Calculated properties

- AlB2-type CrB2: PET-OMat-S (machine-learned potential) (remark: without LO-TO splitting) maximum zone-center phonon frequency (no LO-TO splitting) 903 cm^-1
- Hf2Pt2Co2ZnGa in #115, pressurized to 6 GPa: vdW-DF2 density of states within about 0.2 eV of the Fermi energy 0.571 states/eV per atom, largest atomic spin magnetic moment 0.000 μ_B
- C12H6N2O2S2 in P21/c: r²SCAN+D3(BJ) d_min(H–first shell) 1.027 Å, maximum distance from H to its first-shell neighbors 1.080 Å
- RbLiMoO4 in #159, ε_biax = +1% in the (0001) plane: HSE06+BSE binding energy of the first direct exciton 3.216 eV, excitation energy of the lowest-lying bright excitonic state 4.170 eV, n_BSE(589 nm) 1.716
- alpha-BeO, -2.4% strain applied along the [1-100] axis: HSE06 conduction-band effective mass 0.59 m_0
- HfV3O6 in R-3: PET-OMat-S (machine-learned potential) bulk modulus 150 GPa
- TaW3S7Te in #156, -1.5% strain applied along the [11-20] axis: rev-vdW-DF2 density of states within about 0.4 eV of the Fermi energy 0.239 states/eV per atom, strain energy per atom 2.967 meV atom⁻¹, uniaxial tensile stress (negative in compression) -3.231 GPa
- AgCl in #160: HLE17 conduction-band effective mass 0.43 m_0; vs measured: AgCl (Fm-3m): electron mass 0.43 m_e (polaron)
- Sn3S3Se2Te in P3m1, -1.6% biaxial strain in the (0001) plane: rev-vdW-DF2 atomic volume 25.0 Å3/atom
- Ba3Y2MoO9 in P-3m1: LDA (remark: doubtful: it includes the strain energy of another functional's geometry) formation energy from the elements -3.42 eV per atom
- NaLi2Y3S6 in #12: HSE06 formation energy from the elements -2.06 eV per atom
- K2AgAuTe2 in #12: r²SCAN crystallographic density Dx 5.063 g/cm^3, mean distance to the closest neighbouring atom 2.906 Å, unit-cell parameter a 8.580 Å, b 6.932 Å, cell parameter along the c axis 7.042 Å, β angle of the conventional unit cell 91.80 deg
- RbLiPtF6 in #149: PBEsol (remark: without LO-TO splitting) maximum zone-center phonon frequency (no LO-TO splitting) 582 cm^-1
- C15H10O2 in P-1, at 0.5 GPa: r²SCAN+D3(BJ) (remark: without LO-TO splitting) maximum zone-center phonon frequency (no LO-TO splitting) 3237 cm^-1
- Sc2Zr3N4 in #164: rSCAN formation energy from the elements -1.90 eV per atom
- C9H5N in #2: rVV10 (remark: doubtful) conduction-band effective mass 2.04 m_0